ordered GaSe0.5S0.5 [No. 156], As_Se defect (site 2 of 2), substitution level 1/8 by PBE+D3(BJ) (remark: doubtful: the moment doesn't fit the electron count, so bands are partly filled on this k-mesh) => cell spin magnetic moment 0.555 μB, max. atomic spin moment m_s 0.045 μB
ordered Sn0.5Ge2Si0.5N4 [No. 12], C_N defect (next to 3 Ge and 1 Si), 6.25% C substitution by DFT-LDA (remark: doubtful) => cell spin magnetic moment 0.374 μB, max. atomic spin moment m_s 0.073 μB
NaH [I4/mmm], neutral Na vacancy, under +1% of biaxial strain in the (001) plane, 32-atom cell by DFT (PBEsol) => cell spin magnetic moment 0.979 μB, max. atomic spin moment m_s 0.071 μB
tetragonal perovskite barium titanate, neutral V_Ba defect, 30-atom supercell by HSEsol (remark: doubtful) => cell spin magnetic moment 2 μB
InAl2P2As [P3m1], Se substituting for P (next to 1 Al and 3 In), 1 in 8 by PBE0 (remark: doubtful) => cell spin magnetic moment 0.000 μB, max. atomic spin moment m_s 0.000 μB
MgSc2GeO6 [No. 14], N_O defect (site 1 of 3), substitution level 1/24 by DFT (PBEsol) => cell spin magnetic moment 1 μB, max. atomic spin moment m_s 0.553 μB
GeTiO3, Bi_Ge defect in a sheet, substitution level 1/6 by DFT-LDA => cell spin magnetic moment 1 μB, max. atomic spin moment m_s 0.144 μB
wurtzite aluminum arsenide [No. 186], Se_As defect, substitution level 1/18 by HSEsol (remark: doubtful) => cell spin magnetic moment 1 μB
KLaHf2O6 [No. 121], neutral La_Hf defect, 40-atom supercell by vdW-DF-C09 (remark: doubtful: the moment doesn't fit the electron count, so bands are partly filled on this k-mesh) => cell spin magnetic moment 0.851 μB, max. atomic spin moment m_s 0.070 μB
ordered Sc0.5In0.25Al0.25N [No. 10], Mn_Sc defect (site 1 of 2), 1 in every 8, with -0.5% equibiaxial strain parallel to (001) in the ordered crystal's frame by r2SCAN meta-GGA => cell spin magnetic moment 2 μB, max. atomic spin moment m_s 2.039 μB
ordered W0.25Mo0.75S1.5Se0.5 [No. 187], neutral V_Mo defect (site 1 of 2), 36-atom supercell by DFT (PBE) (remark: doubtful: the moment doesn't fit the electron count, so bands are partly filled on this k-mesh) => cell spin magnetic moment 0.758 μB, max. atomic spin moment m_s 0.155 μB
chromium silicon telluride [No. 148], P_Te defect, substitution level 1/18 by DFT-LDA => cell spin magnetic moment 17.03 μB, max. atomic spin moment m_s 3.451 μB